SnS2/GaS heterobilayer; r²SCAN+rVV10 with HSE06 band edges; electron barrier from GaS into SnS2 -1.409 eV
PtS2/ZrS2 heterobilayer; r²SCAN+rVV10 with HSE06 band edges; electron barrier from ZrS2 into PtS2 0.711 eV
Mo0.75W0.25Te2/MoSTe heterobilayer; r²SCAN+rVV10 with HSE06 band edges; electron barrier from MoSTe into Mo0.75W0.25Te2 -0.381 eV
WTeSe on HfNBr; r²SCAN+rVV10 with HSE06 band edges; electron barrier from HfNBr into WTeSe 0.139 eV
Mo0.75W0.25Se2/PtSe2 heterobilayer; r²SCAN+rVV10 with HSE06 band edges; electron barrier from PtSe2 into Mo0.75W0.25Se2 0.327 eV
HfSeS on Mo0.75W0.25S2; r²SCAN+rVV10 with HSE06 band edges; electron barrier from Mo0.75W0.25S2 into HfSeS -0.620 eV
ZrS2/ZrSSe heterobilayer; r²SCAN+rVV10 with HSE06 band edges; electron barrier from ZrSSe into ZrS2 -0.051 eV
HfS2 on WSi2N4; r²SCAN+rVV10 with HSE06 band edges; electron barrier from WSi2N4 into HfS2 -1.947 eV
PtSTe/MoSTe heterobilayer; r²SCAN+rVV10 with HSE06 band edges; electron barrier from MoSTe into PtSTe -0.378 eV
ZrNCl on In2Se3-oct; r²SCAN+rVV10 with HSE06 band edges; electron barrier from In2Se3-oct into ZrNCl 0.874 eV
BiI3 on In2Se3-down; r²SCAN+rVV10 with HSE06 band edges; electron barrier from In2Se3-down into BiI3 -0.651 eV
GaSe on HfNBr; r²SCAN+rVV10 with HSE06 band edges; electron barrier from HfNBr into GaSe 0.671 eV
PdS2/WS2 heterobilayer; r²SCAN+rVV10 with HSE06 band edges; electron barrier from WS2 into PdS2 -0.190 eV
PdS2 on MoTe2; r²SCAN+rVV10 with HSE06 band edges; electron barrier from MoTe2 into PdS2 -0.235 eV
PtSeTe/HfNI heterobilayer; r²SCAN+rVV10 with HSE06 band edges; electron barrier from HfNI into PtSeTe 0.203 eV
HfS3/SnS heterobilayer; r²SCAN+rVV10 with HSE06 band edges; electron barrier from SnS into HfS3 -1.560 eV
MoTe2/PtSeTe heterobilayer; r²SCAN+rVV10 with HSE06 band edges; electron barrier from PtSeTe into MoTe2 -0.065 eV
Mo0.25W0.75S2/HfSe2 heterobilayer; r²SCAN+rVV10 with HSE06 band edges; electron barrier from HfSe2 into Mo0.25W0.75S2 0.819 eV
TeO2/HfNBr heterobilayer; r²SCAN+rVV10 with HSE06 band edges; electron barrier from HfNBr into TeO2 1.069 eV
ZrSSe/MoTe2 heterobilayer; r²SCAN+rVV10 with HSE06 band edges (remark: unreliable, as it has next to no gap); electron barrier from MoTe2 into ZrSSe -1.088 eV
HfS3/MoSi2N4 heterobilayer; r²SCAN+rVV10 with HSE06 band edges; electron barrier from MoSi2N4 into HfS3 -1.046 eV